Within r2SCAN, a Zn atom (bonded to 4 O; 3.72 Å from the defect) at an O vacancy (charge +2; the missing O was bonded to 1 In and 2 Zn; nearest metals Zn at 2.0 Å, Zn at 2.4 Å, In at 2.7 Å, Ga at 3.1 Å and Ga at 3.5 Å) in amorphous In-Ga-Zn-O (In:Ga:Zn = 1:1:2) (remark: such values missed their lab check; a learned potential made the glass) is found to have a ⁶⁷Zn quadrupole coupling C_Q (eQV_zz/h) of 47.3 MHz and a quadrupolar asymmetry of 0.17.

Within DD-PBE0 on HSE06 geometries, a Mg_Hf-Sr_Hf pair in ordered Hf0.5Zr0.5O2 [Pc] (polar orthorhombic phase, Hf and Zr in alternate (001) planes, charge -1, spin 1/2, about C1 symmetry, nucleus: O with 1 O at 1.33 Å, 1 Mg at 2.13 Å and 1 Zr at 2.27 Å, with the most spin) (remark: this charge is never the stable one) is found to have an isotropic hyperfine interaction with the oxygen-17 nucleus of -35.3 MHz, a ¹⁷O dipolar hyperfine coupling T (A∥ = a_iso + 2T) of -78.4 MHz, a ¹⁷O quadrupolar coupling constant CQ of -14.8 MHz and a Voronoi atomic spin population ρ of 0.440 electrons.